Simulation summary

The (110) surface plane of monoclinic BaCu4P2 (space group #12) (3.8 Å film) was studied in HSEsol+SOC, where its electron work function equals 3.95 eV. The (100) surface of W2B3 (space group Imm2) (9.1 Å film) was studied in r²SCAN, where its electron work function equals 5.11 eV. The (11-20) surface of Ru2CoNi2Al3 (space group R3m) (8.2 Å film) was studied in GGA-PBEsol, where its electron work function equals 4.87 eV. The (010) surface plane of monoclinic Ba4Ag2N (space group #11) (7.7 Å film) was studied in optB88-vdW (remark: doubtful: the cells may differ in a second way, such as a distortion that only some of them made, so their differences needn't come from the stated change), where its electron work function equals 2.23 eV. Within GGA-PBEsol, the (101) surface plane of tetragonal V5W4Ru (space group #123) (8.9 Å film) is found to have an electron work function of 3.94 eV. The (110) surface plane of tetragonal Sr4ZnIn3 (space group #123) (11.1 Å film) was studied in SOGGA, where its electron work function equals 2.79 eV. Within HISS, the (10-10) surface of RuAl6Si2 (space group P-62m) (11.7 Å film) (remark: doubtful) is found to have an electron work function of 3.76 eV. The (100) surface plane of monoclinic Ta10W (space group #12) (17.5 Å film) was studied in r²SCAN, where its electron work function equals 3.57 eV. The (100) surface of Si2C (space group I-4m2) (8.1 Å film) was studied in r²SCAN, where its electron work function equals 4.69 eV. Within HSE, the (100) surface plane of tetragonal Ru3RhAl4 (space group #139) (8.4 Å film) is found to have an electron work function of 4.82 eV. The (110) surface plane of tetragonal Mg3PtAu2 (space group #123) (4.5 Å film) was studied in WC (remark: doubtful), where its electron work function equals 3.61 eV. Within HSE, a (10-10) thin film of Sr3PdSn3Bi2 (about 14 Å thick (on the ordered crystal's own axes), with Eu for the outermost Sr) (remark: doubtful) is found to have an electron work function of 3.24 eV. Within r²SCAN, the (11-20) surface of Mg2Pd3Sb (space group P-3m1) (4.5 Å film) (remark: doubtful) is found to have an electron work function of 4.07 eV. Within r2SCAN+SOC, the (110) surface plane of orthorhombic Sr2Au2Bi (space group #65) (13.5 Å film) (remark: doubtful) is found to have an electron work function of 2.61 eV. Within r²SCAN, the (100) surface plane of tetragonal LaPtGa3 (space group #107) (4.3 Å film) is found to have an electron work function of 4.12 eV. The (001) surface plane of orthorhombic TiV3 (space group #63) (4.2 Å film) was studied in GGA-PBEsol, where its electron work function equals 3.83 eV.